With RPBE, we obtain for the Co₃Si(221) surface (#63) an adsorption energy of O by RPBE of -0.19 eV, an adsorption energy of N by RPBE of -0.27 eV and an adsorption energy of N less that of O by RPBE of -0.09 eV.

Calculations on the Pd₃Cu₁₉Ag₂Au₁₂(001) surface (#12) (slab: large) with RPBE yield an adsorption energy of O by RPBE of 2.71 eV, an adsorption energy of OOH by RPBE of 4.34 eV and an adsorption energy of O less that of OOH by RPBE of -1.63 eV.

Calculations on the Mg₂NiIn₈(001) surface (#123) with RPBE (remark: relaxed again to a volume 9% larger than its try's) yield an adsorption energy of O by RPBE of -0.65 eV, an adsorption energy of C by RPBE of 3.42 eV and an adsorption energy of C less that of O by RPBE of 4.07 eV.

With RPBE, we obtain for the (11-20) surface of Mg2Ag7Ga3 (P-3m1) (remark: relaxed again to a volume 8% larger than its try's) an adsorption energy of O by RPBE of 0.16 eV, an adsorption energy of CO by RPBE of -0.20 eV and an adsorption energy of O less that of CO by RPBE of 0.36 eV.

With RPBE, we obtain for the Mn₂Co₃Pt₇(0001) surface (#164) (slab: large) an adsorption energy of O by RPBE of 1.73 eV.

Calculations on the TlRh₂O₄(111) surface (#227) with RPBE yield an adsorption energy of O by RPBE of 0.55 eV, an adsorption energy of Cl by RPBE of -1.26 eV and an adsorption energy of O less that of Cl by RPBE of 1.80 eV.

Calculations on the Ni₃InN(100) surface (#221) with RPBE yield an adsorption energy of O by RPBE of 0.97 eV, an adsorption energy of CO by RPBE of -1.24 eV and an adsorption energy of O less that of CO by RPBE of 2.21 eV.

Calculations on the Au₂Al₃Pb(001) surface (#129) with RPBE yield an adsorption energy of O by RPBE of 1.10 eV.

Calculations on the CrMn₄Si₂(110) surface (#72) with RPBE yield an adsorption energy of O by RPBE of -0.88 eV, an adsorption energy of C by RPBE of 1.51 eV and an adsorption energy of C less that of O by RPBE of 2.39 eV.

With RPBE, we obtain for the (0001) surface of Ag2GaAl2C (P-3m1) (slab: large) an adsorption energy of O by RPBE of 1.92 eV.

Calculations on the Heusler Rh₂MnPb(110) surface (slab: large) with RPBE yield an adsorption energy of O by RPBE of 0.45 eV, an adsorption energy of CO by RPBE of -1.74 eV and an adsorption energy of O less that of CO by RPBE of 2.20 eV.

With RPBE, we obtain for the MgNi₁₄In₄SbN₄(001) surface (#11) an adsorption energy of O by RPBE of 0.16 eV, an adsorption energy of CO by RPBE of -1.41 eV and an adsorption energy of O less that of CO by RPBE of 1.57 eV.

Calculations on the FeGa(112̄0) surface (#166) (slab: large) with RPBE yield an adsorption energy of O by RPBE of -0.11 eV.

With RPBE, we obtain for the Pd₄B(111) surface (#43) an adsorption energy of O by RPBE of 0.00 eV, an adsorption energy of CO by RPBE of -1.17 eV and an adsorption energy of O less that of CO by RPBE of 1.17 eV.

With RPBE, we obtain for the HgIn₄Te₃(101̄) surface (#13) (remark: relaxed again to a volume 15% larger than its try's) an adsorption energy of O by RPBE of 0.98 eV, an adsorption energy of CO by RPBE of -0.02 eV and an adsorption energy of O less that of CO by RPBE of 1.01 eV.

With RPBE, we obtain for the (110) surface of Ta5Ag (Cmmm) an adsorption energy of O by RPBE of -2.64 eV.

Calculations on the ZnSnSb₂(110) surface (#122) with RPBE (remark: relaxed again to a volume 13% larger than its try's) yield an adsorption energy of O by RPBE of 0.90 eV, an adsorption energy of CO by RPBE of -0.03 eV and an adsorption energy of O less that of CO by RPBE of 0.93 eV.

Calculations on Nb₆AsSe₂ (#58) with RPBE yield an adsorption energy of O by RPBE of -2.07 eV.

Calculations on the FeNi₂(001) surface (#10) (slab: large) with RPBE yield an adsorption energy of O by RPBE of 0.33 eV.

Calculations on the hollandite BaRu₆O₁₂(100) surface (#85) with RPBE yield an adsorption energy of O by RPBE of 0.52 eV, an adsorption energy of C by RPBE of 2.55 eV and an adsorption energy of C less that of O by RPBE of 2.03 eV.

With RPBE, we obtain for the CuPt₃AlSn₃Te₄(010) surface (#1) (slab: large) an adsorption energy of O by RPBE of -0.18 eV, an adsorption energy of CO by RPBE of -0.67 eV and an adsorption energy of O less that of CO by RPBE of 0.49 eV.

Calculations on the (0001) surface of Y3Cd2Ga4Ge2 (P-3m1) with RPBE yield an adsorption energy of O by RPBE of 1.18 eV.

With RPBE, we obtain for the (110) surface of Heusler Ni2TiGa (Fm-3m) (slab: large) an adsorption energy of O by RPBE of -1.50 eV.

With RPBE, we obtain for Y₂ZnAl₃ (#69) an adsorption energy of O by RPBE of -2.09 eV.